DFT results

Formula & Symmetry & System & Theory & Remark & Work function Φ [eV] \\
\hline
Zr₃C₂O (010) surface & C2/m & t_film = 4.9 Å & HISS & - & 2.70 \\
Ti5Ni3 & P4/mmm & (110) surface, 10.5 Å film & r2SCAN+rVV10 & - & 4.00 \\
MoIr & - & slab cut parallel to the (110) plane, ~10 Å thick ({100} of the parent cubic lattice), outermost Ir replaced by Cu & HSE06 hybrid DFT & - & 3.90 \\
Ba₃Sr & - & slab cut parallel to the (001) plane, ~14 Å thick ({110} of the parent cubic lattice) & MS-PBEl & - & 2.37 \\
Sc₃RuPt₂ (110) surface & P4/mmm & t_film = 7.0 Å & optPBE-vdW & - & 4.16 \\
Y₄ScCu₅ (110) surface & P4/mmm & t_film = 4.8 Å & r2SCAN meta-GGA & - & 3.25 \\
Mg2Au4AgAl & R-3m & (11-20) surface, 6.8 Å film & HSE06 hybrid DFT & - & 4.33 \\
Co₂Pt & - & slab cut parallel to the (001) plane, ≈11 Å thick, Co → Ni substitution at the outermost Co sites & HISS & doubtful: the cells may be in different spin or electronic states, so their differences needn't come from the stated change & 4.64 \\
FePd₂Au (110) surface & P4/mmm & t_film = 7.8 Å & r2SCAN meta-GGA & - & 4.77 \\
ScTi₂Co₃ (101) surface & P4/mmm & t_film = 11.3 Å & r2SCAN meta-GGA & doubtful & 3.54 \\
Ti₃Co₂Al₃ (101̄0) surface & P6̄2m & t_film = 5.8 Å & DFT (PBEsol) & - & 4.14 \\
SrZn2Ge2 & P4/nmm & (100) surface, 8.7 Å film & r2SCAN meta-GGA & - & 3.79 \\
Ir₂RhAl₈ & - & slab cut parallel to the (001) plane, around 11 Å in thickness, indices relative to the ordered structure's axes, outermost Al exchanged for Ga & HSEsol & doubtful & 4.63 \\
RhPdZnGa (110) surface & F4̄3m & t_film = 12.7 Å & vdW-DF3-opt1 & - & 5.03 \\
Mg₄ZnSn₃ (110) surface & P4/mmm & t_film = 9.1 Å & HSE06 hybrid DFT & - & 3.74 \\
PdNi₂Al₃ (110) surface & P4/mmm & t_film = 4.1 Å & HSE06 hybrid DFT & - & 4.82 \\
Sc3FeIn3Ge2 & P-62m & (10-10) surface, 12.2 Å film & DFT-LDA & - & 3.72 \\
Ti₈Ta₆Al (0001) surface & R3̄ & t_film = 11.2 Å & DFT (PBEsol) & - & 3.55 \\
RuCu & - & slab cut parallel to the (112̄0) plane, ≈8 Å thick, Ru → Mn substitution at the outermost Ru sites & r2SCAN meta-GGA & doubtful & 4.11 \\
Ba6NO3F2 & C2/m & (010) surface, 11.7 Å film & HSE06 hybrid DFT & - & 2.37 \\
V3WCr & C2/m & (001) surface, 5.8 Å film & r2SCAN+rVV10 & - & 3.92 \\
Ti6CBi2 & I4/mmm & (101) surface, 14.5 Å film & WC & - & 3.59 \\
YMnAu4 & - & (110) film, about 8 Å thick, with Ag for the outermost Au & HSE06 hybrid DFT & - & 3.93 \\
TaW₃Mo₄ (010) surface & Immm & t_film = 4.5 Å & HISS & - & 4.73 \\
LaNi₉In₂ (100) surface & P4/mbm & t_film = 4.1 Å & r2SCAN+rVV10 & - & 4.68 \\
RhCu₂Al₃ (112̄0) surface & P3̄m1 & t_film = 8.4 Å & SOGGA & - & 4.68 \\
RhPt₈Pd₂ (100) surface & C2/m & t_film = 13.6 Å & DFT (PBEsol) & - & 5.12 \\
Ba₄InO & - & slab cut parallel to the (001) plane, around 9 Å in thickness, indices relative to the ordered structure's axes, outermost Ba exchanged for Ca & HSEsol & - & 2.61 \\
BaPt₂GeBi (100) surface & P2₁/m & t_film = 19.1 Å & r2SCAN+SOC & - & 3.58 \\
YIr₂GaSi (100) surface & P4/nmm & t_film = 8.1 Å & r2SCAN meta-GGA & - & 4.20 \\
MnFe₂Ni (100) surface & I4/mmm & t_film = 5.2 Å & r2SCAN meta-GGA & doubtful & 4.48 \\
V2Sn & I4/mmm & (101) surface, 9.1 Å film & DFT (PBEsol) & - & 3.44 \\